Computed values

formula  space group  system  functional  remark  result  observed
Li₂Fe₃Al₃Zr₂Ti₂O₁₈  P321, #150  -  r2SCAN  -  volume 10.3 Å^3/atom  -
Cs3PrN2  P-421m  -  r2SCAN  4f moments left out; the magnetic order is undecided  largest atom-resolved magnetic moment 0.22 Bohr magnetons; saturation magnetization 0.02 T; modulus of the electron spin polarization P(EF) 7 %  -
Re₄Os₅B  P2/m, #10  -  r2SCAN  -  ΔEf -0.13 eV per atom  -
La₂MnGa₁₀  I4/mmm, #139  double counting: fixed, bands: pbesol, kelvin: 600  PBEsol+DMFT at 600 K with a fixed double counting  -  magnetic-ion contribution to the states at the poorer edge of the DMFT gap (0 if there is no gap or a wide band sets it) 0.00 %  -
FeSi₂P₃  Imm2, #44  -  PBEsol  -  largest atom-resolved magnetic moment 1.52 Bohr magnetons; saturation magnetization 0.00 T; modulus of the electron spin polarization P(EF) 0.00 %; energy change from FM to the most stable non-FM ordering -66 meV per magnetic atom  -
SrMoFe  P4/nmm, #129  -  r2SCAN  -  volume 27.9 Å^3/atom  -
cementite-type Pd₃Si  -  -  revTPSS  -  magnetic moment per atom 0.00 μB/atom  -
Lu₃Fe₂Si₃  Cmcm, #63  -  PBEsol  -  mass density 9.04 g/cm³; N(EF) 0.46 per eV per atom  -
(114)-oriented D022 VPd₃ surface  -  -  r2SCAN  -  surface formation energy 1.90 J/m²  -
lutetia  P4₂/nmc, #137  -  r²SCAN+rVV10  -  mass density 9.33 g/cm³; cohesive energy 7.28 eV per atom  Lu2O3 (phase not stated): density 9.42 g/cm³ (cubic)
Ag₂TaSbO₆  R3̄, #148  -  HSE06  -  calculated energy gap 3.62 eV  -
MgMnSn  P4/nmm  -  r2SCAN  -  mass density 5.23 g/cm³; E_compound − E_competing phases -6 meV/atom; cohesive energy 2.90 eV per atom; N(EF) 0.35 per eV per atom  -
BiGaTiS5  P3  -  r²SCAN+rVV10  -  magnetic moment per atom 0.00 μB/atom  -
ZrWN₂  P2₁/m, #11  -  r2SCAN  -  mass density 11.43 g/cm³; cohesive energy 6.77 eV per atom; N(EF) 0.39 per eV per atom  -
NaInS₂  R3̄m, #166  -  a fit to the RPA's screening (on r²SCAN's bands)  -  inverse screening length μ 1.24 Å⁻¹  -
Na₂CuO₂  Immm, #71  -  r²SCAN+U  -  mass density 3.62 g/cm³  -
Nb5As4  I4/m  -  PBEsol  -  G 72 GPa; Young's modulus E 180 GPa  -
CoGaNbS₄  Pc, #7  -  r²SCAN+rVV10  -  mass density 4.34 g/cm³; E_compound − E_competing phases 48 meV/atom; cohesive energy 4.78 eV per atom  -
CrNb₁₂O₉  I4mm, #107  double counting: following, bands: pbesol, kelvin: 600  PBEsol+DMFT at 600 K  -  magnetic-ion contribution to the states at the poorer edge of the DMFT gap (0 if there is no gap or a wide band sets it) 0.00 %  -
CuFe₅N₄  P4/mmm, #123  -  r2SCAN  -  volume 9.9 Å^3/atom  -
(110)-oriented Mn₂RuO₆ surface  P4₂/mnm, #136  -  r2SCAN  -  surface formation energy 1.05 J/m²  -
TiSiOF₆  P2₁, #4  -  r²SCAN+rVV10  -  volume 13.2 Å^3/atom  -
ScZrTa₃Os₅  R3m, #160  -  r2SCAN  -  magnetic moment per atom 0.00 μB/atom  -
FeInZr₂AsO₅  P2₁/c, #14  -  r2SCAN  -  mass density 5.84 g/cm³; E_compound − E_competing phases 93 meV/atom; cohesive energy 6.07 eV per atom; N(EF) 0.07 per eV per atom  -
BeAlBON2  R3m  -  HSE06  -  calculated energy gap 6.66 eV  -
SrHoCuFeO₅  P4mm, #99  -  r²SCAN+U  4f levels left out  calculated energy gap 0.50 eV  -
Hf6AlP2  P4/ncc  -  r²SCAN+rVV10  -  ΔEf -0.90 eV per atom  -
YAu₃P₂  Cm, #8  -  r²SCAN+rVV10  -  volume 21.3 Å^3/atom  -
Mn₃RuGaSb₅  P3m1, #156  -  r²SCAN+rVV10  -  largest atom-resolved magnetic moment 3.96 Bohr magnetons; saturation magnetization 0.00 T; modulus of the electron spin polarization P(EF) 0.00 %; energy change from FM to the most stable non-FM ordering -50 meV per magnetic atom  -
MoNi₄P  P2₁/m, #11  -  PET-OMat, harmonic, on a structure that the potential relaxed and DFT didn't  -  frequency of the softest zone-centre optic mode with a machine-learning interatomic potential (negative when imaginary) 55 cm-1; ML-potential frequency of the top Gamma-point phonon excluding the LO shift 399 cm-1; lowest cell-doubling zone-boundary phonon frequency (MLIP, imaginary modes shown as negative) 27 cm-1; largest imaginary phonon frequency from a machine-learning potential (given as negative, 0 if none) 0 cm-1; phonon ω_max (MLIP) 413 cm-1; mean phonon frequency ⟨ω⟩ (MLIP) 215 cm-1  -
Mn2CoZn  P42/mnm  -  r2SCAN  -  K0 106 GPa  -
Ni₃Fe₂CrO₇F  Imma, #74  -  r²SCAN+U  -  magnetic moment per atom 0.00 μB/atom  -